First-principles data

LAK on r2SCAN geometries run on non-crystalline In–Ga–Zn oxide with [In]:[Ga]:[Zn] = 2:3:1, In atom (bonded to 6 O; 3.44 Å from the defect) at an O vacancy with one H 5.5 Å away (charge +1; as H on metal; the missing O was bonded to 1 In and 2 Ga; the metals nearest to the vacant site are Ga at 1.8 Å, Ga at 2.1 Å, In at 2.3 Å, Ga at 2.8 Å and Ga at 3.3 Å) (remark: such values missed their lab check, which had only other elements; a learned potential made the glass) finished: quadrupole coupling constant C_Q of ¹¹⁵In = -297 MHz